First-principles data

Crystal	Symmetry	Case	Theory	Remark	Result
ZrN	Fm-3m	interstitial Al	PBEsol on r²SCAN geometries	not checked against measurements	solution energy of Al relative to bulk Al 8.14 eV
nickel monosilicide	Pnma	sulfur trapped by the nickel vacancy, S coordinated by 4 Si and 1 Ni, vacancy formation energy included, S from H<sub>2</sub>S releasing H<sub>2</sub>, removed Ni referenced to elemental Ni	PBEsol on rescaled r²SCAN geometries	not checked against measurements	solution energy without ZPE correction 3.52 eV; ΔE<sub>sol</sub> (with r2SCAN ZPE correction) 3.43 eV
dititanium nitride	P4<sub>2</sub>/mnm	Si<sub>Ti</sub> defect, element-rich limits at μ<sub>i</sub> = μ<sub>i</sub>(pure element) or where a vacancy formation energy reaches zero, other compounds neglected	PBEsol on r²SCAN geometries	not checked against measurements	Si impurity formation energy in the Ti-rich limit, referenced to bulk Si 3.01 eV; Si impurity formation energy in the N-rich limit, referenced to bulk Si 0.80 eV
titanium disilicide	Fddd	S<sub>i</sub> defect, ground-state site, kick-out geometry with S on the Si site, S neighbors: 5 Ti and 4 Si, matrix Si shifted off-lattice, S source gas: S<sub>2</sub>	PBEsol on rescaled r²SCAN geometries	not checked against measurements	solution energy without ZPE correction 1.49 eV; ΔE<sub>sol</sub> (with r2SCAN ZPE correction) 1.51 eV
non-crystalline silicon oxycarbide containing 9 atom % C but no H (simulation cell Si<sub>42</sub>C<sub>10</sub>O<sub>64</sub>)	-	one H2O molecule, most stable site in a single supercell, center 2.67 Å from the nearest unperturbed host atom, shortest guest–host distance d(H–O) = 1.94 Å	rev-vdW-DF2 on r²SCAN+rVV10 geometries	not checked against measurements; the glass is a bond-switching model; for the intact gas, which may also react with the glass	E<sub>sol</sub> (vs. free gas, < 0 if bound) -0.56 eV
cobalt disilicide	Fm-3m	Ag<sub>i</sub> defect	optB86b-vdW on r²SCAN geometries	not checked against measurements; it pushes an atom of Co off its site	solution energy of Ag relative to bulk Ag 2.32 eV
scandium trialuminide	Pm-3m	Ge<sub>Al</sub> defect	RPBE on r²SCAN geometries	not checked against measurements	E<sub>sol</sub>(Ge), μ_Ge = E<sub>bulk</sub>(Ge), μ_Al = E<sub>bulk</sub>(Al) 0.29 eV
vanadium mononitride	P-6m2	Cu<sub>N</sub> defect	optB86b-vdW on r²SCAN geometries	not checked against measurements	solution energy of Cu relative to bulk Cu and N<sub>2</sub> 8.69 eV
dinickel silicide	Pnma	O<sub>i</sub> defect, most favorable position, O surrounded by 2 Si and 4 Ni atoms, with respect to O in gaseous O<sub>2</sub>	r²SCAN+rVV10 on rescaled r²SCAN geometries	not checked against measurements	solution energy without ZPE correction -0.01 eV; ΔE<sub>sol</sub> (with r2SCAN ZPE correction) 0.00 eV
interstitial Zn atom in amorphous hydrogenated silicon nitride, a-SiN:H, containing 20 at.% H	-	charge state +2, E<sub>F</sub> at midgap, averaged over the lowest-energy site of each cell	r²SCAN	not checked against measurements; the glass is a bond-switching model; the guest binds to a flaw of the glass in some cells	solution energy referenced to bulk Zn 2.30 eV; solution energy relative to a free zinc atom 0.82 eV
titanium aluminum nitride (TiAlN$_2$)	I4$_1$/amd, no. 141	substitutional silver on the nitrogen site, ordered alloy	PBEsol on r²SCAN geometries	not checked against measurements	solution energy of Ag relative to bulk Ag and N<sub>2</sub> 10.25 eV
excess Mo atom in non-crystalline AlN	-	charge state +2, E<sub>F</sub> at midgap, averaged over the lowest-energy site of each cell	HSE06 on r²SCAN geometries	not checked against measurements; a learned potential made the glass	solution energy relative to a free molybdenum atom -2.21 eV